Computed values

Within r²SCAN, La2Ce2O7 (Fd-3m) is found to have a mass density of 6.36 g cm⁻³, a signed distance to the hull of all other phases (positive above) of 15 meV/atom and an E$_{coh}$ of 6.93 eV atom⁻¹.
Within r²SCAN+rVV10, Br$_{4}$Cs$_{2}$Mg (I4/mmm) is found to have a calculated direct band gap of 4.74 eV.
Within GGA-PBE, BiCsPd$_{2}$Sb (I4mm) is found to have a mean atomic volume of 32 Å3/atom.
InSe: monolayer InSe with 1 Au and 2 O added, and 1 Se removed, structure 2388cd was studied in our DFT code (PBEsol), where its energy change from the start equals -2.46 eV.
CaClO$_{2}$Sc (C2/m) was studied in DD-r²SCANH, where its calculated electronic band gap equals 8.0 eV.
AcBeGe (P-6m2) was studied in r²SCAN, where its mass density equals 7.49 g cm⁻³, its signed distance to the hull of all other phases (positive above) equals -37 meV/atom, its E$_{coh}$ equals 4.33 eV atom⁻¹ and its D(E$_{F}$) equals 0.29 per eV per atom.
Within r²SCAN+rVV10, Na2TiCl6 (P-31m) is found to have a net spin moment of 0.0 μB per atom.
BPt$_{2}$Y (P6$_{2}$22) was studied in r²SCAN, where its formation enthalpy equals -1.1 eV atom⁻¹.
Within our DFT code (r²SCAN), GaSe containing 10^17.6 Zn atoms/cm³, grown at 800 °C and anion richness 0.75 (0 = anion-poor, 1 = anion-rich) (remark: in holes, at the solubility limit) is found to have a common logarithm of the doping limit per cubic centimetre of 17.69.
the Ni Σ5(310) STGB with Nb segregation was studied in VASP (PBEsol), where its ideal work of separation equals 5.02 J/m2, its average segregation energy equals -1.33 eV per solute, its embrittling potency equals -0.963 eV per solute and its segregation energy ΔE$_{seg}$ for the least favourably bound solute atom equals -1.33 eV.
Within r²SCAN, Ag$_{5}$Ba$_{2}$CsPt (P-6m2) is found to have a mass density of 6.85 g cm⁻³, an E$_{coh}$ of 3.00 eV atom⁻¹ and a D(E$_{F}$) of 0.32 per eV per atom.
TiPtSi (Pnma) was studied in r²SCAN, where its net spin moment equals 0.0 μB per atom.